Calculated properties

crystal & space group & system & functional & remark & result \\
\hline
atomic H coadsorbed with 5.9 preadsorbed CH$_{3}$ per nm² on Ru(0001) & - & slab cell with a surface area of 1.02 nm² & rev-vdW-DF2 & this method missed its lab check on clean surfaces & energy of formation from H$_{2}$(g) -0.55 eV; change in E$_{ads}$ with respect to the pristine surface (positive = less strongly bound) 0.07 eV \\
O adsorbed on clean Al(111), coverage 10.9 nm⁻² & - & reaction H2O(g) → O(surface) + H2(g), 0.83 nm² slab cell & rev-vdW-DF2//r2SCAN+rVV10 & r2SCAN+rVV10 missed its lab check & average reaction energy from zero to this coverage -2.34 eV \\
zincblende SiGe & F$\bar{4}$3m, #216 & vacancy on the germanium sublattice neighboring a vacancy on the silicon sublattice, an ordered alloy, charge -3, spin 1/2, about C1 symmetry, nucleus: Ge with 3 Si at 2.42 to 2.44 Å, with the most spin & PBEsol on HSE06 geometries & sensitive to the k-mesh & ∫(ρ↑ − ρ↓) dV over the atom's Voronoi cell 0.144 electrons \\
hydroxylated TiO$_{2}$(001) (anatase), 4.7 terminal OH nm⁻² & - & etch step *Ti + *OH + HCl(g) + H2O(g) → *Ti-Cl + H2O(g) + H2O(g) (HCl turning OH into H2O, with H2O as the proton's relay), 1.28 nm² slab cell & r2SCAN+rVV10 & the saddle covers only a later part of the step & Ti-Cl separation at the saddle point (bond formed in the reaction) 3.11 angstrom; O-H distance at the transition state (a bond that the reaction forms, shorter of two) 1.03 Å; O-H distance at the transition state (a bond that the reaction forms, longer of two) 1.43 Å; r(Cl-H) at the TS, bond broken 1.90 angstrom; r(O-H) at the TS, bond broken 1.05 angstrom; r(O-Ti) at the TS, bond broken 1.82 angstrom \\
tetragonal NbP & I4$_{1}$md, #109 & freestanding nanowire (growth direction [100], diameter 0.78 nm), 10 atoms per unit cell, composition Nb$_{5}$P$_{5}$, T = 300 K, transport along the wire axis & PBEsol + non-self-consistent spin-orbit coupling on rescaled r2SCAN geometries & not checked against measurements & ballistic Landauer conductance 3.28 G₀; specific ballistic conductance G$_{b}$/A 0.538 ×10¹⁵ S/m²; ballistic conductance per unit area normalised by its bulk value 9.24; conductivity relative to bulk at the same constant relaxation time 8.32 \\
Si(100)-(2×1) surface with every surface dimer terminated by one F per atom & - & etch step (*Si)2GeF2 → the surface without it + GeF2(g) (GeF2 leaving; once the site has reacted with 1 F2; Ge in place of the reacting Si atom), 1.18 nm² slab cell & r2SCAN+rVV10 & - & Ge-Si interatomic distance at the saddle point, shorter of two bonds the reaction breaks 2.74 angstrom; Ge–Si distance at the saddle point, longer of two bonds broken by the reaction 3.03 angstrom; lower bound for the TS imaginary mode (magnitude) 134 cm⁻¹ \\
amorphous indium gallium oxide (In:Ga = 3:1 in atomic ratio) with interstitial hydrogen & - & model 5 (180 atoms/cell) & r2SCAN meta-GGA & a learned potential made the glass; not checked against measurements; the RPA puts such levels lower in energy & +1/-1 charge-state transition level measured downward from the CBM (each charge at its preferred site, non-hydride configurations excluded at -1) -1.41 eV \\
a-InGaZnO$_{4}$ at a low density of 4.75 g/cm³ & - & Ga atom (bonded to 4 O; 3.45 Å from the defect) at interstitial H (charge -1; as H on metal; nearest metals Ga at 1.6 Å, In at 2.9 Å, Zn at 2.9 Å, In at 3.1 Å and Zn at 3.1 Å) & HSE06 on r2SCAN geometries & such values missed their lab check; a learned potential made the glass; the structure isn't a minimum in HSE06; usually not the lowest form at this charge; includes a lasting rearrangement of the glass & nuclear quadrupole coupling constant C_Q of ⁷¹Ga -24.2 MHz \\
methylated amorphous SiO$_{2}$ with 2.8 × 10¹⁴ Si-CH$_{3}$/cm² and 1.4 × 10¹⁴ OH/cm² (SiOCH model) & - & reaction O-H* + PH3 → O-PH2* + H2, lateral cell area 1.45 nm², under 10 Pa of gas & transition-state theory on r2SCAN+rVV10 & not checked against measurements; one patch of a glass that a learned potential made; the slab may have a lower form & log10 of the pre-exponential of the product desorption step in s⁻¹ at 250 °C 12.0; log10 k$_{des}$ (k$_{des}$ in s⁻¹) for the gaseous product at 250 °C 12.6 \\
β-MoSi$_{2}$ & P6$_{2}$22, #180 & magnesium interstitial, under the most favourable growth conditions for the dopant, Δμ_Mg = -0.06 eV relative to the elemental phase & r2SCAN with HSE06 band edges & an unsure finite-size correction; a lower state may be missing; not checked against measurements & formation energy E$_{f}$ of the defect with charge +2 for a Fermi level at the top of the valence band 6.80 eV; formation energy E$_{f}$ of the defect with charge +1 for a Fermi level at the top of the valence band 6.97 eV \\
bare (110) face of RuAl & - & C atom (in C10H9Ru; bonded to H, 2 C and Ru, and to Ru of the surface) of reacted RuCp2 (split into C10H9Ru (on Al and Ru) and H (on Ru)), surface coverage 1.00 nm⁻² & PBEsol ΔSCF on r2SCAN+rVV10 geometries & not checked against measurements; other products may be lower & C 1s CLS (reference: C bonded to H, 2 C and Ru in RuCp2 gas, adsorbate-free surface WF added) -0.79 eV \\
Ir(111) with adsorbed SiCl$_{3}$CH$_{3}$ & - & - & rev-vdW-DF2 & this method missed its lab check & surface binding energy of the adsorbate, E$_{b}$ (negative if bound) -0.51 eV; ΔE$_{form}$ (ref. CH$_{4}$(g), SiH$_{4}$(g), HCl(g), H$_{2}$(g)) -2.89 eV \\